At the scalar-relativistic PBE0 level, the isolated neutral Sc–Zn diatomic system (state: lowest found, energy reference: free atoms) (remark: not checked against measurements) shows a V(r = 1.1 Å) of 56.73 eV, a V(r = 1.2 Å) of 37.59 eV, a V(r = 1.3 Å) of 25.41 eV, a V(r = 1.4 Å) of 17.52 eV, a V(r = 1.5 Å) of 12.18 eV and a V(r = 1.6 Å) of 8.543 eV.

According to HSE06, a C dangling bond (backed by three Si) with added H near the interface of nitrided SiO2 on the polar faces of 4H-SiC (1.0 Å into the 4H-SiC from interface 2, the C face, (000-1), of 4H-SiC against nitrided SiO2) (remark: one site in one model; a lower structure may be missing; this method missed its lab check) has a binding energy (positive if bound) relative to interstitial H 4.9 Å into the 4H-SiC (Fermi level at the VBM of 4H-SiC) of 2.66 eV, a binding energy (positive if bound) relative to interstitial H 4.9 Å into the 4H-SiC (Fermi level at mid-gap of 4H-SiC) of 4.23 eV and a binding energy (positive if bound) relative to interstitial H 4.9 Å into the 4H-SiC (Fermi level at the CBM of 4H-SiC) of 1.67 eV.

According to ωB97M-V//PBE0-D3(BJ), the gas-phase reaction SiH3Me → SiHMe + H2 (remark: this method missed its lab check) has a ΔH^‡(298 K), single step of 253.5 kJ mol⁻¹, a one-step free-energy barrier, ΔG‡, at T = 298 K and p = 1 bar of 248 kJ mol⁻¹, a one-step free-energy barrier, ΔG‡, at T = 500 K and p = 1 bar of 245 kJ mol⁻¹ and a one-step free-energy barrier, ΔG‡, at T = 700 K and p = 1 bar of 242 kJ mol⁻¹.

At the PBEsol (partly with r2SCAN force constants) + T-matrix and Boltzmann transport level, an interstitial nickel atom in diamond cubic Si (neutral, defect concentration 1 × 10²⁰ cm⁻³) (remark: the same calculation in r2SCAN missed its lab check; rough, as an atom is too loosely held to be harmonic) shows a phonon thermal conductivity at room temperature including only the defect's force-constant perturbation and not its mass of 94.7 W m-1 K-1.